Computed values

Compound  System  Method  Remark  Mole fraction at the temperature giving a vapor pressure of 1 Torr
gaseous Mo2Cl10 in the saturated vapor over solid Mo2Cl10  P-1 molecular crystal with 1 formula unit in the primitive unit cell  PBE0-D4//rev-vdW-DF2  the same calculation in rev-vdW-DF2 missed its lab check on differences between like compounds; melting and decomposition are ignored; the crystal has an imaginary mode; the crystal's vibrations may need more k-points; the crystal's electronic state is unsure  2e-05